r²SCANh gives Ag23InBAs7S32 [No. 1] a D_calc of 4.86 g/cm³ and an energy above the lowest-energy combination of other phases of 19 meV/atom.